Computed values

BaSn2Te3 (space group #164)
functional: mBEEF
calculated band gap: 0.88 eV